Calculated properties

Within HSEsol, the (110) Ti$_{2}$Nb$_{3}$N$_{5}$ surface in I4/mmm (4.3 Å film) (remark: doubtful: it includes the strain energy of another functional's geometry) is found to have a surface energy of 1.52 J/m².